crystal, space group, system, method, remark, hole effective mass (harmonic mean over directions) [m_e]
GaCuSSe, "Cc, No. 9", +1.2% equibiaxial strain in (100), r²SCAN, -, 0.340
MgZnO2, Cm, "+3% biaxial strain in the (001) plane, other dimensions held", PBE+D3(BJ), -, 0.793
Sn3GeSi2N8, Pm, +1.5% biaxial strain in the (100) plane, PBEsol, doubtful, 1.702
GaInSSe, "R3m, No. 160", uniaxial strain ε = -1.5% along [11-20], r2SCAN+rVV10, -, 0.337